Calculated properties

formula & symmetry & system & method & nearest-neighbour H–Se distance, charge state +1 [Å] & nearest-neighbour H–Zn distance, charge state -1 [Å] \\
\hline
tetragonal ordered Mg$_{0.5}$Zn$_{0.5}$Se & P$\bar{4}$m2 & H$_{\mathrm{i}}$ center, atomically ordered alloy & r2SCAN+rVV10 & 1.49 & 1.71 \\